{"compound": "SrCd4", "space_group": "I4/mmm", "method": "PBEsol", "remark": "without LO-TO splitting", "highest Γ-point phonon frequency [1/cm]": 153}
{"compound": "intermetallic LaAg₃Ga", "space_group": "Cm", "method": "BEEF-vdW", "density of states N(E) averaged over approximately E_F ± 0.2 eV [states/eV per atom]": 0.509}